Task: estimate the LAK on r2SCAN geometries result for an In atom (bonded to 6 O; 3.87 Å from the defect) at interstitial H (charge -1; as H on metal; nearest metals Zn at 1.6 Å, In at 2.0 Å, Zn at 2.8 Å, Zn at 3.5 Å and Zn at 3.6 Å) in amorphous oxide with a metal composition of In:Ga:Zn = 2:1:2 (remark: such values missed their lab check, which had only other elements; a learned potential made the glass; usually not the lowest form at this charge).
Answer: quadrupole coupling C_Q of ¹¹⁵In -123 MHz

Q: What does rev-vdW-DF2//r2SCAN+rVV10 give for initially bare amorphous InGaZnO4, after adsorbing 3.4 HBr per nm² (1.16 nm² cell) (remark: a rebuilt layer, which a real surface needn't reach; one patch of a glass that a learned potential made)?
A: The shift of the vacuum level from the unmodified surface (against the potential deep in the slab) is -0.39 eV.

Task: estimate the DD-PBE0 result for chlorine interstitial (Cl_i) in a-In-Ga-Zn-O with In:Ga:Zn = 1:1:2 (site where it sits as a chloride ion in charge state -1, Cl bonded to Zn at 2.37 Å and In at 2.68 Å, E_F at the CBM, relative to ½Cl2) (remark: a learned potential made the glass; not checked against measurements; one site in one model).
Answer: formation energy (charge -1) -1.97 eV

Q: What does r²SCAN give for Si substituting for Co at the coincidence interface of B20 CoSi(001) with bcc Ta(110) (most stable site, one antisite atom per 1.15 nm², matched at 6:15 surface cells, rotated by 1°, Ta strained by 2.7% and -3.2%) (remark: an idealized interface, with no sites tried inside the Ta; the host has moments that may be an artifact; the interface was relaxed in a higher electronic state)?
A: The shortest Si-Co distance from the antisite atom is 2.27 Å, the shortest Si-Si distance from the antisite atom is 2.38 Å, the shortest Si-Ta distance from the antisite atom is 2.51 Å, the Bader charge of the Si antisite atom is -0.13 e and the Voronoi volume of the Si antisite atom is 13.0 Å³.

Q: What does PBE0-D3(BJ)//ωB97X-D3(BJ) give for the gas-phase oxidative addition Pt(acac)2 + H2O → PtH(acac)2(OH) (acac: acetylacetonate) (remark: the same calculation in ωB97M-V missed its lab check on transition metals' reaction enthalpies; a species has a lower, rearranged form)?
A: The reaction enthalpy at 298 K is 103.4 kJ/mol.

Q: What does r2SCAN with semicore states give for an In atom (bonded to 5 O at 2.02 to 2.22 Å) in a-InGaO (In:Ga = 3:1) (pristine structure from quench run 2) (remark: such values missed their lab check, which had only other elements; a learned potential made the glass; the sign means little, as η is near 1)?
A: The quadrupole coupling C_Q of ¹¹⁵In is 307 MHz.

Task: estimate the CCSD(T)//ωB97X-D3(BJ) result for the gas-phase dissociative ionization e⁻ + InMeCl → InCl + CH3⁺ + 2 e⁻ (remark: not checked against measurements).
Answer: thermochemical threshold energy at 0 K 10.33 eV

Task: estimate the detailed balance with unit sticking on optB88-vdW//rev-vdW-DF2 result for CH2CHCHO* on Ni(111) (remark: the same calculation in rev-vdW-DF2 missed its lab check on binding energies).
Answer: log10 of the desorption rate constant in s⁻¹ (200 °C) -0.1, log10 of the desorption rate constant in s⁻¹ (300 °C) 3.0 and log10 of the desorption rate constant in s⁻¹ (400 °C) 5.3

Q: What does ωB97M(2) with measured sublimation enthalpies and rev-vdW-DF2's formation energy of the solid give for the conversion of Co(CO)4(g) + SiH2I2(g) into CoSi(s) + 4 CO(g) + 2 HI(g) (remark: the same calculation in ωB97M-V missed its lab check)?
A: The reaction enthalpy at 298 K is 2.88 eV.

Q: What does HSE06 give for wz-GaN:Mg,Nb with 4.17% Mg and 2.08% Nb as percentages of all cation sites (relaxed lattice parameters and positions (zero stress), one Ga45Mg2NbN48 SQS, no configurational averaging) (remark: the same calculation in r2SCAN+rVV10 missed its lab check)?
A: The optical permittivity perpendicular to c is 5.14 and the optical permittivity along c is 5.30.

Task: estimate the PBE0-D3(BJ)//ωB97X-D3(BJ) result for the gas-phase protolysis Pt(CH3)3Cp + HCOOH → Pt(HCOO)(CH3)2Cp + CH4 (remark: the same calculation in ωB97M-V missed its lab check on transition metals' reaction enthalpies).
Answer: reaction enthalpy at 298 K -23.8 kJ/mol

Q: What does RPBE//rev-vdW-DF2 give for the reaction Ru(CF3C(O)CC(CF3)O)(hfac)* → Ru(hfac)* + CF3C(O)CC(CF3)O* on Ru(0001) (hfac: hexafluoroacetylacetonate) (remark: the barrier may be too low, as DFT didn't follow the whole path; DFT didn't follow the whole path)?
A: The activation barrier from the adsorbed reactant is 0.91 eV.

Q: What does r2SCAN+rVV10 give for SiCl4 adsorbed on unpassivated, adsorbate-free p(2x2) Ge(100) with asymmetric surface dimers (1.28 nm² supercell)?
A: The change in the cell's dipole moment on adsorption (positive if its positive end points outward) is 0.14 e Å, the zero-point correction to the adsorption energy is 0.01 eV and the harmonic entropy of adsorption (250 °C, 1 bar) is -144 J/(mol K).

Q: What does r2SCAN with HSE06 band edges + a polaron self-interaction correction give for a Gd_Si center in N2 O1 Si2 [Cmc21, #36] (dopant-favourable growth limit, (Δμ_Gd, Δμ_Si) = (-3.93, -1.6) eV with respect to the elements) (remark: not converged with the cell's size; the guest's 4f shell is frozen; not checked against measurements)?
A: The formation energy with Fermi level at valence band top (charge 0) is 5.69 eV.

Q: What does PBEsol give for the band of the O-H stretch of hydrogen-bonded OH bonded to Si (the 2nd highest in wavenumber of 3 such; one mode per cell) at the reacting site before the step O-H* + SiMe3Cl → O-SiMe3* + HCl on amorphous SiO2 slab bearing 4.1 OH per square nanometer of surface (cell area 1.5 nm²) (remark: not checked against measurements; one small patch, and a learned potential made the glass)?
A: The infrared intensity (per cell, field normal to the surface) is 1.3 km/mol.

Task: estimate the harmonic transition-state theory on rev-vdW-DF2 result for the elementary step CH3CH2OH* + F* → CH3CH2O* + HF* on W(110) (remark: this method missed its lab check on barriers; a lower minimum lies just before the saddle).
Answer: log10 of the forward rate constant in s⁻¹ (200 °C, per site at unit coverages) 9.9, log10 of the forward rate constant in s⁻¹ (300 °C, per site at unit coverages) 10.4 and log10 of the forward rate constant in s⁻¹ (400 °C, per site at unit coverages) 10.8